DFT results

Ca5AuIn4 [P4/mmm, tetragonal], Au-197 Moessbauer spectrometry
functional: r²SCAN
gold quadrupole splitting Δ: -0.39 mm/s
Au-site Vzz: -3.71 ×10²¹ V/m²
gold electric field gradient (EFG) asymmetry parameter: 0.00